HSE06 ΔSCF on r2SCAN+rVV10 geometries gives an N atom (in a molecule with no bond to the surface; bonded to 2 C and Hf; one of 3 alike) of intact adsorbed HfCp(NMe2)3 on amorphous SiO2 with 4.1 Si-CH3 per nm² (coverage 0.69 per nm²) (remark: its lab check passed, but had no case like this; one small patch, and a learned potential made the glass) a N 1s core ionization energy (relative to the vacuum level of the surface with no adsorbate, calibrated using one experimental peak) of 402.14 eV. rev-vdW-DF2 predicts that S at the coherent interface of Cu(111) with two sheets of h-BN (one solute atom per 0.66 nm², matched at 1:1 surface cells, rotated by 0°, BN strained by 0.7% and 0.7%) (remark: the same calculation in r2SCAN missed its lab check; an idealized interface, with no sites tried inside the BN) has a ΔW_sep per solute atom (Rice-Wang), solute on the Cu fracture surface, negative for embrittlement of -0.57 eV. r²SCAN predicts that wurtzite-type GaN with zinc substituted on 16.7% and titanium on 16.7% of the cation sites ((0001) film, biaxial strain ε = 0%, one quasi-random cation arrangement in a Ga32Zn8Ti8N48 cell) (remark: not checked against measurements) has a kt^2 of 2.1 %. RPBE//rev-vdW-DF2 gives SiOC(CF3)(CHC(CF3)(O)) adsorbed on Ru(0001) (remark: the same calculation in rev-vdW-DF2 missed its lab check) a formation energy, gas references H2O, CH4, SiH4, HF and H2 of 10.46 eV. r2SCAN+rVV10 on rev-vdW-DF2 geometries predicts that an ordered monolayer of the thiol C12H26S (R-SH → RS* + H*, R = dodecyl, H* on a surface anion) on clean monoclinic HfO2(001) (Γ = 2.53 molecules nm⁻², 2/cell) (remark: not checked against measurements; includes a rearrangement of the surface) has a reaction energy per molecule relative to the uncoated surface and gas-phase molecules (negative = favorable) of -2.73 eV. r²SCAN predicts that a Ga atom (bonded to 5 O; to 4 O without the defect; 2.99 Å from the defect) at interstitial H (charge -1; as a hydroxyl; nearest metals Ga at 2.3 Å, Zn at 2.3 Å, In at 2.6 Å, Ga at 2.8 Å and Ga at 3.0 Å) in amorphous phase of In-Ga-Zn-O with 1:2:1 cation stoichiometry (remark: not checked against measurements; a learned potential made the glass; it may ionize in a larger cell; metals trap two of the electrons, and in HSE06 such forms are almost never as stable as charge +1; without the cell's charged background, about 0.2 eV higher per unit of positive charge; with the core hole its sign may differ) has an initial-state Ga 1s core-level binding energy shift relative to the Ga average in the defect-free film of 0.49 eV and an initial-state Ga 1s core-level binding energy shift relative to the same atom in the defect-free structure of 0.11 eV. PBE0-D3(BJ)//ωB97X-D3(BJ) gives NF3⁺ formation from gas-phase F3NO (e⁻ + F3NO → NF3⁺ + O + 2e⁻) (remark: not checked against measurements) a minimum energy thermochemically required for the reaction at 0 K of 15.28 eV. RPBE//rev-vdW-DF2 gives the surface reaction MoO(NH)(OH)(ads) → Mo(NH)(OH)(ads) + O(ads) on the Mo/N-terminated (001) plane of β-Mo2N an Ea from the adsorbed reactant of 0.89 eV. DD-PBE0 gives a hole-induced peroxide defect (self-trapped holes, net charge +2) in amorphous In-Ga-Zn oxide of atomic ratio In:Ga:Zn = 5:1:6 (on atoms within a few Å of an O site at the top of the valence band, originally bonded to Ga at 1.88 Å, Zn at 2.00 Å, In at 2.15 Å, Zn at 2.17 Å) (remark: a learned potential made the glass; not checked against measurements, and a related check on crystals missed; one site in one model; includes a lasting rearrangement of the glass) a (0/2+) CTL below the CBM of 1.65 eV and a (0/2+) CTL above the VBM of 1.26 eV. CCSD(T)//ωB97X-D3(BJ) gives the gas-phase dissociative ionization e⁻ + GeMe3(NH2) → GeMe3 + NH2⁺ + 2 e⁻ (remark: not checked against measurements) a minimum energy thermochemically required for the reaction at 0 K of 14.98 eV. r²SCAN gives an H atom (neighbours In at 1.94 Å (which has 5 O), In at 1.95 Å (5 O); nearest O at 2.54 and 2.61 Å) at an O vacancy holding two H (charge 0; as two H on metals; the missing O was bonded to 3 In and 1 Zn; nearest metals In at 2.1 Å, In at 2.2 Å, Zn at 2.3 Å, In at 3.1 Å and In at 3.2 Å) in amorphous phase of In-Ga-Zn-O with 10:1:1 cation stoichiometry (remark: such values missed their lab check, which had only other elements; a learned potential made the glass) a quadrupolar coupling C_Q(²H) of 0.036 MHz and an asymmetry ηQ of the quadrupole coupling tensor of 0.72. optB88-vdW//r2SCAN+rVV10 predicts that the reaction O-[C10H23Si]* + MoCl5 → O-MoCl4* + [C10H23Si]Cl at a full inhibitor layer of (dimethylamino)dimethyl(octyl)silane (bound by SiMe2(nOct)(NMe2) + H* → SiC10H23* + C2H7N; 2.7 per nm²), less one molecule per cell, on amorphous Al2O3 with 7.2×10¹⁴ OH/cm² (1.11 nm² supercell) (remark: not checked against measurements; energies may be too low, as the slab itself rearranged; one patch of a glass that a learned potential made; the slab has a lower form) has an energy of the adsorbed products relative to the separated reactants of -1.04 eV. HSE06-D3(BJ)//r2SCAN+rVV10 gives the reaction SiH4(g) → SiH3* + H* (dissociative adsorption; SiH3 goes to the As atom and H to the Al atom) at two bonded surface atoms (bare Al and bare As) on clean AlAs(110) surface (1.36 nm² supercell) (remark: r2SCAN+rVV10 missed its lab check on barriers) an activation energy from the adsorbed state of 0.76 eV, a TS energy relative to isolated reactants of 0.21 eV, a barrier ΔE‡ to the back reaction of 1.12 eV and an overall activation energy (maximum energy increase from any state to any later state) of 0.76 eV. r2SCAN+rVV10 gives a short-circuited capacitor of (100)-oriented tetragonal ZrO2 (space group P42/nmc) with (110)-oriented molybdenum electrodes (8 cation planes thick, clamped to the polar phase's lattice, pseudocubic indices, fourfold axis in the plane along the polar phase's long axis, bcc Mo strained to fit the film, abrupt single-domain model, planes counted from an interface, mean of both sides) (remark: not checked against measurements) a DOS at the Fermi level in cation layer 1 of 0.175 per eV per cation, a DOS at the Fermi level in cation layer 2 of 0.0115 per eV per cation, a DOS at the Fermi level in cation layer 3 of 0.000745 per eV per cation and a DOS at the Fermi level in cation layer 4 of 7.5e-05 per eV per cation. transition-state theory on r2SCAN+rVV10 gives H2 adsorbed on a full inhibitor layer of acetic acid (bound by AcOH + OH* → C2H3O2* + H2O; 5.6 per nm²) on Cu2O(100) with bridging OH at an areal density of 5.6/nm², standing in for copper's native oxide (1.43 nm² surface unit cell, gas-phase pressure of 10 Pa) (remark: this method missed its lab check on layers' densities and losses; the reference surface relaxed to a lower form) a log10 of the equilibrium site occupancy (fraction of sites) by the intact molecule at 250 °C, neglecting reactions of -8.2. r²SCAN predicts that a Ga atom (bonded to 4 O; 2.68 Å from the defect) at an O vacancy holding two H (charge 0; as two H on metals; the missing O was bonded to 2 Ga and 1 Zn; nearest metals Zn at 1.7 Å, Ga at 2.0 Å, Ga at 2.7 Å, Zn at 2.8 Å and Zn at 3.5 Å) in low-density non-crystalline InGaZnO4 (mass density 5.24 g/cm³) (remark: such values missed their lab check; a learned potential made the glass; includes a lasting rearrangement of the glass; the sign means little, as η is near 1) has a C_Q(⁷¹Ga) of 28.9 MHz and an asymmetry ηQ of the quadrupole coupling tensor of 0.97. scalar-relativistic r2SCAN gives an isolated neutral Mn–As atom pair (lowest-energy spin-unrestricted solution found) a net number of unpaired electrons at 0.25 Å of 2, a net number of unpaired electrons at 0.3 Å of 2, a net number of unpaired electrons at 0.35 Å of 0.00, a net number of unpaired electrons at 0.4 Å of 0.00, a net number of unpaired electrons at 0.45 Å of 0.00 and a net number of unpaired electrons at 0.5 Å of 0.00. PBE0-D3(BJ) gives the gas-phase reaction ZrEt(NMe2)3 → ZrH(NMe2)3 + C2H4 (remark: not checked against measurements) a ΔH_298K for the reaction of 128.0 kJ mol⁻¹ and a reaction entropy at a temperature of 298 K and a pressure of 1 bar of 142 J/(mol K). RPBE on rev-vdW-DF2 geometries gives single Zn atom on freestanding monolayer 1H-TaS2 with a V_Ta defect (remark: not checked against measurements; a trap on the path costs more to leave; leaving the opening costs more) a penetration barrier through the sheet from the landing site of 0.23 eV. optB88-vdW//rev-vdW-DF2 gives the reaction Ru(C6H6)(chd)* → Ru(chd)* + C6H6* on Ru/Si-terminated CsCl-type RuSi(110) (chd: 1,3-cyclohexadiene) (remark: the same calculation in rev-vdW-DF2 missed its lab check; only an estimate, as no saddle converged) an Ea from the adsorbed reactant of 2.12 eV and an Ea,app (from the gas-phase reactant) of 1.21 eV. DD-RSH-CAM gives a hydrogen dopant on a carbon site in 4H-silicon carbide (Wyckoff 2a site, 4-fold coordinated by Si, mean neighbour distance 1.89 Å) a nearest-neighbour H–Si distance, charge state +3 of 1.97 Å, an off-center displacement of H (charge state +3) of 0.24 Å, a nearest-neighbour H–Si distance, charge state +1 of 1.64 Å, an off-center displacement of H (charge state +1) of 1.03 Å, a nearest-neighbour H–Si distance, charge state 0 of 1.62 Å and an off-center displacement of H (charge state 0) of 0.93 Å. r2SCAN+rVV10 predicts that a single W adatom on a single pseudomorphic layer of Ag on Pt(111) (remark: this method missed its lab check on metal adatoms; the slab's magnetism may be an artefact; the added element's arrangement is assumed) has an atomic adsorption energy with respect to the isolated atom (negative means binding) of -2.585 eV. PBEsol predicts that an ordered alloy with Sb on 1 of 4 As sites in gallium(III) arsenide in F-43m (neutral Ga4As3Sb supercell, space group P-43m, uniaxial tension along [111], all other stress components relaxed) has a true axial stress σt under 15% tensile strain of 11.6 GPa, a true axial stress σt under 16% tensile strain of 11.6 GPa, a true axial stress σt under 17.5% tensile strain of 11.5 GPa and a true axial stress σt under 20% tensile strain of 9.90 GPa. r2SCAN+rVV10 predicts that substitutional lanthanum at the Zr site in the 180° polarization domain wall lying on (100) in Pca2_1 ZrO2 (tetragonal mode in phase across the wall, in-register polar layers, -1 charge state, defect position (0, 0, 0) in nonpolar parent cell units, one defect every 51 Å² of wall) (remark: not checked against measurements; uncorrected for its images' field, which can attract the wall) has a defect energy offset between the two domains, magnitude of 0.008 eV. harmonic transition-state theory on RPBE//rev-vdW-DF2 gives the elementary step IrF2* → IrF* + F* at the Al/Ir-terminated (110) surface of IrAl (remark: the surface itself rearranges) a lg(k_fwd/s⁻¹) at 200 °C of 8.2, a lg(k_fwd/s⁻¹) at 300 °C of 9.1, a lg(k_fwd/s⁻¹) at 400 °C of 9.7 and a lg(k_rev/s⁻¹) at 300 °C, site-normalised, unit coverages of 2.4. ωB97M-V/C-PCM//B3LYP-D4 predicts that the etch reaction of Si(SiH3)F2-SiH3 with NH4⁺/F⁻ (silicon cluster model, Si-Si bond breaking, aqueous) (associative mechanism, 3 additional explicit waters, preformed etchant complex at 1 mol/L) (remark: this method missed its lab check; in ωB97M-V/SMD it lies below a neighboring minimum, so is no barrier from that side) has a G_rel of the 3rd TS (2 H transfers, T = 25 °C, separated reactants as reference) of 40.0 kJ mol⁻¹. r2SCAN+rVV10 gives one NO molecule in organosilicate glass (SiCOH) with CH3/Si = 1/3 (Si30C10O55H30 model) (bottleneck geometry for a single cell: centre to nearest atom of the empty glass 1.66 Å, shortest guest–glass separation N···H 2.18 Å) (remark: the glass is a bond-switching model; the search can miss sites where the gas takes an electron or reacts; the barrier is only a lower bound for its path; the top is approximate, as no saddle converged) a hopping distance for the barrier crossing of 3.7 Å and a largest net host-atom displacement for the hop across the barrier of 1.9 Å. r2SCAN+rVV10 gives SiH4 adsorbed at the bare (10-10) face of β-Si3N4 (molecularly adsorbed at 0.76 per nm²) (remark: at best metastable, as a reacted form is lower in r2SCAN+rVV10) a Bader net charge on the adsorbed molecule or its fragments of 0.04 e and a vacuum level shift upon adsorption of -0.82 eV. rev-vdW-DF2 gives CH2CCH on (131)-oriented C54 TiSi2 with a mixed Si/Ti terminating layer (crystal axes chosen so that a < b < c) a shortest C–Si bond length between adsorbate and surface of 1.88 Å, a shortest C–Ti bond length between adsorbate and surface of 2.16 Å, a largest C-H bond length inside the adsorbate of 1.13 Å and a length of the longest C-C bond within the adsorbed species of 1.47 Å. B2GP-PLYP-D3(BJ)//ωB97X-D3(BJ) predicts that the gas-phase dissociative ionization e⁻ + Hf(OiPr)4 → Hf(OiPr)3 + OiPr⁺ (rearranged) + 2 e⁻ (remark: not checked against measurements) has a minimum energy thermochemically required for the reaction at 0 K of 10.89 eV. LAK on r2SCAN geometries gives Te-substituted GaN (P63mc, N-site dopant fraction 6.25%, dopant concentration 2.7×10²¹ cm⁻³) (neutral dopants arranged periodically, fixed undoped r2SCAN cell, without spin-orbit interaction) (remark: not checked against measurements; its carriers are neither clearly free nor bound; the valence band edge is ill-defined) a calculated mean energy of the Te p level in the gap (above the valence band edge) of 0.67 eV, a calculated bottom of the Te p level in the gap (above the valence band edge) of 0.35 eV, a calculated top of the Te p level in the gap (above the valence band edge) of 1.16 eV, a filling fraction of the gap level with Te p character of 100 % and a share on Te of the Te p level in the gap of 39 %. LAK on r2SCAN geometries gives a Ga atom (neighbours O at 1.85, 1.86, 1.89 and 2.07 Å; H at 1.84 Å; nearest metal Zn at 2.94 Å; 1.84 Å from the defect) at an O vacancy holding one H (charge 0; as H on metal; the missing O was bonded to 1 In and 2 Ga; nearest metals In at 1.8 Å, Ga at 1.9 Å, Ga at 2.4 Å, Zn at 2.8 Å and In at 3.0 Å) in amorphous phase of In-Ga-Zn-O with 2:3:1 cation stoichiometry (remark: not checked against measurements; a learned potential made the glass; the isotropic part lacks core polarization; this form is never the stable one in HSE06) an isotropic average Tr(A)/3 of the ⁶⁹Ga hyperfine tensor of 168 MHz, a principal value of A(⁶⁹Ga) with the smallest magnitude of 148 MHz, an intermediate-magnitude principal component of the gallium-69 hyperfine interaction of 153 MHz and a largest-magnitude principal value of the ⁶⁹Ga hyperfine tensor of 202 MHz.